First-principles data

DFT-PBE run on β-Y2Si2O7 in C2/m finished: minimum nearest-neighbour distance for Y = 2.257 Å
DFT-PBE run on monoclinic yttrium sesquioxide in #12 finished: minimum nearest-neighbour distance for Y = 2.202 Å